Calculations on Cd4S2TeSe (I-42m) with GLLB-SC yield a hole conductivity effective mass (directional harmonic mean) of 0.284 m_e.
With PBEsol, we obtain for Al8P4SbAs3 (R3m) a hole conductivity effective mass (directional harmonic mean) of 0.260 m_e and an enthalpy of mixing ΔH_mix from the R3m end members Al2PAs and Al2PSb of 8.802 meV per atom.
With PBEsol, we obtain for AlInB6N8 (Cm) (remark: doubtful) a hole conductivity effective mass (directional harmonic mean) of 0.829 m_e.
Calculations on SiO2 (P6222) with r2SCAN+D3(BJ) (remark: doubtful) yield a hole conductivity effective mass (directional harmonic mean) of 2.767 m_e.
With PBEsol, we obtain for Al3PAs2 (I-4m2) a hole conductivity effective mass (directional harmonic mean) of 0.267 m_e, a shear modulus (VRH average) of 41.24 GPa, an E_Hill of 105.0 GPa, a second-order elastic constant C11 of 140.3 GPa and a second-order elastic constant C12 of 32.74 GPa.
With PBEsol, we obtain for Y2Al4InGaN8 (C2/m) a hole conductivity effective mass (directional harmonic mean) of 0.505 m_e and an enthalpy of mixing ΔH_mix from the P2/m end members YAl2InN4 and YAl2GaN4 of 5.908 meV per atom.
Calculations on Ag3TaS2Te2 (Cmm2) with PBE yield a hole conductivity effective mass (directional harmonic mean) of 0.540 m_e.
Calculations on InAlO3 (Cm) with PBEsol (remark: doubtful) yield a hole conductivity effective mass (directional harmonic mean) of 3.382 m_e.
With LDA, we obtain for In4Ga2AsP5 (Cm) a hole conductivity effective mass (directional harmonic mean) of 0.116 m_e and an enthalpy of mixing ΔH_mix from the Imm2 end members In2GaP3 and In2GaAs3 of -0.105 meV per atom.
Calculations on an ultrathin sheet of ordered Hf0.8Zr0.2Se2 (C2/m) (1-layer-thick film) with LDA yield a hole conductivity effective mass (directional harmonic mean) of 0.171 m_e.
Calculations on NiPO3 (C2/m) with rev-vdW-DF2 (remark: not the ground state) yield a hole conductivity effective mass (directional harmonic mean) of 3.077 m_e and a largest atomic spin magnetic moment of 1.547 μB.
With PBEsol+D3(BJ), we obtain for 2H-CdI2 (P-3m1) a hole conductivity effective mass (directional harmonic mean) of 0.605 m_e.
Calculations on SnSiGeO6 (P1) with PBE (remark: doubtful) yield a hole conductivity effective mass (directional harmonic mean) of 3.921 m_e.
Calculations on Sn3V2O8 (C2) with rev-vdW-DF2 yield a hole conductivity effective mass (directional harmonic mean) of 1.136 m_e.
With r2SCAN, we obtain for YInSc3N5 (Cm) a hole conductivity effective mass (directional harmonic mean) of 0.576 m_e.
With revPBE+D3(BJ), we obtain for S (P3_221) a hole conductivity effective mass (directional harmonic mean) of 0.691 m_e.